Computed values

With PBEsol ΔSCF on r2SCAN+rVV10 geometries, we obtain for a surface Zn atom (bonded to 4 O; 1.4 Å below the adsorbate-free surface's top heavy atom) beside the adsorbed product of the step O-ZnEt* + OH → O-Zn(OH)* + Et (earlier: ZnEt2 binds at O-H and loses Et as C2H6) on hydroxylated w-ZnO(0001) with a bridging OH coverage of 5.6 nm⁻² (adsorption density 0.92 nm⁻²) (remark: its lab check passed, but had no case like this; the slab has an unscreened polarization field; the slab's own field lowers the top's lines by roughly 0.2 eV against the substrate's; its calibration, in a metal, may not carry over; the product may have lower forms) a core-level Zn 2p3/2 binding energy (from the vacuum level of the adsorbate-free surface, calibrated to one measured line) of 1024.68 eV.